Calculated properties

Compound & System & Method & Remark & Result \\
\hline
amorphous gallium zinc oxide with an atomic Ga:Zn ratio of 5:1 & O atom (bonded to 2 Ga and 1 Zn; 3.76 Å from the defect) at interstitial H (charge -1; as a hydroxyl; nearest metals Ga at 2.4 Å, Ga at 2.6 Å, Zn at 2.6 Å, Ga at 2.7 Å and Zn at 2.9 Å) & HSE06 on r2SCAN geometries & such values missed their lab check; a learned potential made the glass; metals trap two of the electrons; includes a lasting rearrangement of the glass & quadrupole coupling C_Q of ¹⁷O 4.99 MHz \\
a-InGaZnO (In:Ga:Zn = 1:3:2) & O atom (neighbours Ga at 1.85 Å (which has 4 O), Zn at 2.07 Å (5 O), In at 2.09 Å (5 O); 2.43 Å from the defect) at an O vacancy (charge +2; the missing O was bonded to 1 In and 2 Ga; nearest metals Ga at 2.4 Å, In at 2.5 Å, Ga at 2.5 Å, Zn at 2.9 Å and Zn at 3.3 Å) & LAK on r2SCAN geometries & such values missed their lab check; a learned potential made the glass & quadrupole coupling C_Q of ¹⁷O 4.05 MHz; field-gradient asymmetry η 0.64 \\
a-InGaZnO (In:Ga:Zn = 2:3:1) & O atom (bonded to 1 In and 2 Ga; to 1 In, 2 Ga and 1 Zn without the defect; 3.04 Å from the defect) at interstitial H (charge -1; as a hydroxyl; nearest metals Zn at 2.3 Å, Zn at 2.4 Å, In at 2.6 Å, Ga at 2.6 Å and Ga at 2.7 Å) & r2SCAN & such values missed their lab check; a learned potential made the glass; metals trap two of the electrons, and in HSE06 such forms are almost never as stable as charge +1; includes a lasting rearrangement of the glass & quadrupole coupling C_Q of ¹⁷O 3.36 MHz; field-gradient asymmetry η 0.31 \\
a-InGaZnO (In:Ga:Zn = 3:2:1) & O atom (bonded to 2 In and 1 Zn; 3.47 Å from the defect) at interstitial H (charge -1; as a hydroxyl; nearest metals Ga at 2.3 Å, In at 2.3 Å, In at 2.6 Å, In at 2.9 Å and Ga at 2.9 Å) & HSE06 on r2SCAN geometries & such values missed their lab check; a learned potential made the glass; it may ionize in a larger cell; metals trap two of the electrons, and in HSE06 such forms are almost never as stable as charge +1 & quadrupole coupling C_Q of ¹⁷O 4.38 MHz \\
amorphous indium zinc oxide with an atomic In:Zn ratio of 1:2 & O atom (bonded to 4 Zn at 1.96 to 2.09 Å), defect-free, quenched sample 5 & r2SCAN & such values missed their lab check; a learned potential made the glass & quadrupole coupling C_Q of ¹⁷O 2.16 MHz; field-gradient asymmetry η 0.66 \\
a-InGaZnO (In:Ga:Zn = 1:4:1) & O atom (bonded to 1 In and 2 Ga; 3.05 Å from the defect) at an O vacancy (charge +2; the missing O was bonded to 1 In, 1 Ga and 1 Zn; nearest metals Zn at 2.2 Å, In at 2.4 Å, Ga at 2.7 Å, Ga at 3.2 Å and Ga at 3.8 Å) & LAK on r2SCAN geometries & such values missed their lab check; a learned potential made the glass & quadrupole coupling C_Q of ¹⁷O 4.56 MHz \\
amorphous In-Ga oxide (In:Ga = 2:1) & O atom (bonded to 1 In and 2 Ga; 3.00 Å from the defect) at an O vacancy holding one H (charge -1; as H on metal; the missing O was bonded to 2 In and 1 Ga; nearest metals Ga at 1.9 Å, In at 2.2 Å, In at 2.3 Å, In at 3.0 Å and In at 3.6 Å) & LAK on r2SCAN geometries & such values missed their lab check; a learned potential made the glass; it may ionize in a larger cell; metals trap two of the electrons, and in HSE06 such forms are almost never as stable as charge +1; includes a lasting rearrangement of the glass & quadrupole coupling C_Q of ¹⁷O 5.65 MHz \\
a-InGaZnO (In:Ga:Zn = 3:1:1) & O atom (bonded to 3 In and 1 Zn at 2.11 to 2.18 Å), defect-free, quenched sample 8 & r2SCAN & such values missed their lab check; a learned potential made the glass & quadrupole coupling C_Q of ¹⁷O 1.47 MHz; field-gradient asymmetry η 0.62 \\
amorphous gallium zinc oxide with an atomic Ga:Zn ratio of 2:1 & O atom (bonded to 2 Ga; to 3 Ga without the defect; 2.61 Å from the defect) at interstitial H (charge +1; as a hydroxyl; nearest metals Ga at 2.4 Å, Ga at 2.4 Å, Ga at 2.6 Å, Ga at 2.9 Å and Ga at 2.9 Å) & r2SCAN & such values missed their lab check; a learned potential made the glass; includes a lasting rearrangement of the glass & quadrupole coupling C_Q of ¹⁷O -6.92 MHz; field-gradient asymmetry η 0.43 \\
amorphous In-Ga oxide (In:Ga = 1:5) & O atom (neighbours Ga at 1.90 Å (which has 4 O), Ga at 1.91 Å (4 O), In at 2.12 Å (5 O); 2.14 Å from the defect) at an O vacancy holding one H (charge +1; as H on metal; the missing O was bonded to 1 In and 2 Ga; nearest metals Ga at 1.7 Å, Ga at 1.8 Å, In at 2.6 Å, Ga at 3.3 Å and In at 3.7 Å) & HSE06 on r2SCAN geometries & such values missed their lab check; a learned potential made the glass & quadrupole coupling C_Q of ¹⁷O 7.02 MHz; field-gradient asymmetry η 0.29 \\
amorphous Ga-Zn oxide (Ga:Zn = 1:5) & O atom (bonded to 1 Ga and 2 Zn; 3.24 Å from the defect) at an O vacancy holding one H (charge +1; as H on metal; the missing O was bonded to 1 Ga and 3 Zn; nearest metals Ga at 1.8 Å, Zn at 2.0 Å, Zn at 2.5 Å, Zn at 2.7 Å and Ga at 3.2 Å) & r2SCAN & such values missed their lab check; a learned potential made the glass & quadrupole coupling C_Q of ¹⁷O 5.90 MHz; field-gradient asymmetry η 0.10 \\
amorphous indium gallium oxide with an atomic In:Ga ratio of 1:2 & O atom (bonded to 2 Ga at 1.81 to 1.86 Å), defect-free, quenched sample 8 & HSE06 on r2SCAN geometries & such values missed their lab check; a learned potential made the glass & quadrupole coupling C_Q of ¹⁷O 4.57 MHz \\